DFT results

La3YO6 in #148, La-site Zr (Zr_La), 1 of 12 replaced by r2SCAN+D3(BJ) → net spin magnetisation per cell 1 μB, maximum atom-resolved spin moment 0.056 μB